Calculated properties

- ordered Ge₀.₅Si₀.₅O₂(001) surface (space group P2₁), 7.0 Å film: LDA valence band maximum below the vacuum level 8.2 eV
- PbSe (space group Cmcm), 2D sheet, 3 layers: rev-vdW-DF2 valence band maximum below the vacuum level 4.6 eV
- NaO3Cl (space group P21/m), (001) surface, 18.7 Å film: HSE06@PBE valence band maximum below the vacuum level 7.8 eV
- Ge₂BiSbTe₅(010) surface (space group Cm), 6.1 Å film: WC valence band maximum below the vacuum level 4.5 eV
- Ta₂O₅(010) surface (space group Cmmm), 13.0 Å film: HSE06@PBE valence band maximum below the vacuum level 6.8 eV
- Sc₂AlN₃(100) surface (space group Cmc2₁), 5.3 Å film: PW91 valence band maximum below the vacuum level 2.9 eV
- In12TeSe10S, sheet: PBE0@PBE valence band maximum below the vacuum level 6.7 eV
- NaBiF₄(112̄0) surface (space group R3̄m), 6.0 Å film: rSCAN valence band maximum below the vacuum level 6.5 eV
- ordered In₀.₅Ga₀.₅Sb(112̄0) surface (space group P3m1), 9.1 Å film: PBE valence band maximum below the vacuum level 4.8 eV
- ordered Mg₀.₅Zn₀.₅O(112̄0) surface (space group P3m1), 4.9 Å film: PBEsol valence band maximum below the vacuum level 5.7 eV
- wurtzite ZnS(112̄0) surface, 3.8 Å film: HSE06@PBE valence band maximum below the vacuum level 7.1 eV; vs experimental value: ZnS (phase not stated): ionisation energy = 7.5 eV
- KF, film with its surfaces parallel to the (110) planes, about 11 Å thick: PBEsol valence band maximum below the vacuum level 5.6 eV
- Pb₃Sn₂S₄Se(112̄0) surface (space group R3m), 4.2 Å film: PBE valence band maximum below the vacuum level 4.7 eV
- A-type Y₂O₃(0001) surface (space group P3̄m1), 11.6 Å film: PBEsol valence band maximum below the vacuum level 6.4 eV
- beta-Ga₂O₃(110) surface, 6.0 Å film: PBEsol (remark: doubtful: the cells may differ in a second way, such as a distortion that only some of them made, so their differences needn't come from the stated change) valence band maximum below the vacuum level 7.3 eV
- ordered MgS₀.₆Se₀.₄(010) surface (space group Cm), 8.2 Å film: PBE valence band maximum below the vacuum level 6.3 eV
- CsI, film with its surfaces parallel to the (001) planes, about 8 Å thick, with Rb for the outermost Cs: PBEsol valence band maximum below the vacuum level 5.6 eV
- ordered GaTe₀.₅Se₀.₅, neutral Te vacancy (VTe) (site 3 of 3) in a sheet, 36-atom cell: revPBE (remark: doubtful) valence band maximum below the vacuum level 5.1 eV
- ordered Ga₀.₆Al₀.₄As₀.₂Sb₀.₈(100) surface (space group Imm2), 6.4 Å film: HSE06 valence band maximum below the vacuum level 5.1 eV
- In2TeSe (space group R3m), sheet, 2 layers: PBE+D3(BJ) (remark: doubtful) valence band maximum below the vacuum level 5.1 eV
- WS₂, 2D sheet: HSEsol valence band maximum below the vacuum level 6.2 eV
- In3Al2As2Sb3 (space group Imm2), (100) surface, 6.7 Å film: r²SCAN valence band maximum below the vacuum level 4.9 eV
- ordered Ga₀.₅Al₀.₅P(112̄0) surface (space group R3m), 3.9 Å film: PBE valence band maximum below the vacuum level 5.7 eV
- SrCeO₃(112̄0) surface (space group P3m1), 5.7 Å film: PBEsol valence band maximum below the vacuum level 4.2 eV